[hybrid DFT (HSE06)] TaMo₅ intermetallic [Cmmm], at 10 gigapascals: electronic density of states near the Fermi level (within about 0.2 eV) = 0.412 states/eV per atom